ωB97X-D3(BJ) gives the gas-phase protolysis TiCp(OH)2Cl + H2O → TiCp(OH)3 + HCl an activation entropy at 298 K and 1 bar relative to the separated reactants on the singlet surface of -172.5 J/(mol K) and a zero-point energy correction to the activation enthalpy from separated reactants (singlet pathway) of 7.9 kJ/mol.

r2SCAN+rVV10//rev-vdW-DF2 gives an adlayer of atomic Cl on Al/Cu-terminated θ-CuAl2(101) (1.41 nm² cell) (remark: not checked against measurements; the surface itself rearranges; at best metastable in rev-vdW-DF2; lies above a mixture of thinner and denser layers in rev-vdW-DF2; may be far too high, as forms that rebuild the surface were set aside) an E_form per adsorbate (mean, 10.7 nm⁻², Cl2(g) reference) of -2.18 eV.